Yb4Bi2O (I4/mmm) by vdW-DF2 => lowest zone-centre optic mode frequency (negative when imaginary) 14.69 cm⁻¹, absorption edge at α = 10 μm⁻¹ 1.344 eV, optical reflectivity at a wavelength of 589 nm 35.47 %, refractive index at 589 nm 3.608, k (589 nm) 1.062, refractive index at 193 nm 1.181
Cu3In2Sb (Amm2) by DFT-r2SCAN => ρ_calc 7.997 g cm⁻³, mean nearest-neighbour distance 2.640 angstrom, lattice parameter a 4.208 angstrom, b-axis lattice constant 4.200 angstrom, c lattice constant 12.74 angstrom, avg. NN distance at the Sb site (8 neighbors) 2.860 angstrom
Mg3NiO4 (Cmmm) by PET-OMat-S (machine-learned potential) => Debye temperature derived from elastic moduli 785.3 K
Ba2AgNiSb2 (P-6m2) by DFT-r2SCAN => calculated band gap Eg 0.00 eV
Mn2IrRh2PtAl2 (I-4) by DFT-r2SCAN => E_form -0.86 eV/atom
ErIrSi3 (I4mm) by DFT-PBEsol => cell volume per atom 16.8 Å3/atom
Ba6MoWO12 (R-3), +2% biaxial strain parallel to (10-10), zero out-of-plane strain by DFT-r2SCAN (remark: doubtful) => hole eff. mass (directional harmonic avg.) 4.823 m_0
Mg5FeNi2O8 (P4/mmm) by DFT-HSE06 (remark: not the ground state; doubtful) => calculated band gap Eg 1.44 eV
ScRhPb (Pnma) by DFT-PBEsol => incompressibility 91 GPa
NbMoSe4 (P-3m1) by r2SCAN+rVV10 => lattice parameter a 3.387 angstrom, c lattice constant 25.98 angstrom, ρ_calc 6.495 g cm⁻³, mean nearest-neighbour distance 2.566 angstrom
TaWMo4CuIr (Pmm2) by DFT-HSE06 => calculated band gap Eg 0.00 eV
CaPt2GaSn (P4/nmm) by SOGGA => E_form -0.76 eV/atom